Simulation summary

Calculations on a Zn atom (bonded to 4 O; 3.19 Å from the defect) at an O vacancy (charge +2; the missing O was bonded to 2 In and 2 Zn; nearest metals Zn at 2.3 Å, Zn at 2.4 Å, In at 2.5 Å, In at 2.6 Å and Zn at 2.9 Å) in a-InZnO (In:Zn = 1:3) with DFT-r2SCAN (remark: such values missed their lab check; a learned potential made the glass; the sign means little, as η is near 1) yield a ⁶⁷Zn quadrupolar coupling constant C_Q of -15.9 MHz and a quadrupolar asymmetry of 0.93. Calculations on a Zn atom (neighbours O at 1.92, 1.97 and 1.98 Å; H at 1.66 Å; nearest metal Zn at 2.52 Å; 1.66 Å from the defect) at interstitial H (charge -1; as H on metal; nearest metals Zn at 1.7 Å, Zn at 1.7 Å, Ga at 2.9 Å, Zn at 3.2 Å and Zn at 3.2 Å) in a-GaZnO (Ga:Zn = 1:5) with HSE06 on r2SCAN geometries (remark: such values missed their lab check; a learned potential made the glass; usually not the lowest form at this charge) yield a ⁶⁷Zn quadrupolar coupling constant C_Q of -15.7 MHz and a quadrupolar asymmetry of 0.78. With LAK on r2SCAN geometries, we obtain for a Zn atom (bonded to 4 O at 1.93 to 2.13 Å) in amorphous oxide with a metal composition of In:Ga:Zn = 1:1:4 (undefected host, quenched structure no. 6) (remark: such values missed their lab check; a learned potential made the glass) a ⁶⁷Zn quadrupolar coupling constant C_Q of 29.4 MHz. With DFT-r2SCAN, we obtain for a Zn atom (bonded to 4 O; 2.60 Å from the defect) at interstitial H (charge +1; as a hydroxyl; nearest metals Ga at 2.3 Å, Ga at 2.4 Å, Ga at 2.6 Å, Zn at 2.6 Å and Zn at 3.0 Å) in a-GaZnO (Ga:Zn = 2:1) (remark: such values missed their lab check; a learned potential made the glass) a ⁶⁷Zn quadrupolar coupling constant C_Q of 25.4 MHz and a quadrupolar asymmetry of 0.24. With LAK on r2SCAN geometries, we obtain for a Zn atom (bonded to 5 O; 3.36 Å from the defect) at interstitial H (charge +1; as a hydroxyl; nearest metals Ga at 2.4 Å, Zn at 2.5 Å, In at 2.6 Å, In at 2.8 Å and Zn at 3.4 Å) in amorphous oxide with a metal composition of In:Ga:Zn = 1:4:1 (remark: such values missed their lab check; a learned potential made the glass) a ⁶⁷Zn quadrupolar coupling constant C_Q of 26.8 MHz. Calculations on a Zn atom (bonded to 4 O at 1.96 to 2.07 Å) (the higher in coupling of 2 such) in amorphous oxide with a metal composition of In:Ga:Zn = 1:3:6 (undefected host, quenched structure no. 8) with r2SCAN with semicore states (remark: such values missed their lab check; a learned potential made the glass) yield a ⁶⁷Zn quadrupolar coupling constant C_Q of 16.9 MHz. Calculations on a Zn atom (bonded to 4 O at 1.91 to 2.05 Å) in a-GaZnO (Ga:Zn = 1:1) (undefected host, quenched structure no. 3) with r2SCAN with semicore states (remark: such values missed their lab check; a learned potential made the glass) yield a ⁶⁷Zn quadrupolar coupling constant C_Q of -25.3 MHz. Calculations on a Zn atom (bonded to 5 O at 1.96 to 2.17 Å) in amorphous oxide with a metal composition of In:Ga:Zn = 1:2:1 (undefected host, quenched structure no. 8) with r2SCAN with semicore states (remark: such values missed their lab check; a learned potential made the glass) yield a ⁶⁷Zn quadrupolar coupling constant C_Q of -17.5 MHz.